DFT results

With PW91, we obtain for GePd₃Si₃Zr [Pm, monoclinic] a density of states within about 0.2 eV of the Fermi energy of 0.383 states/eV per atom.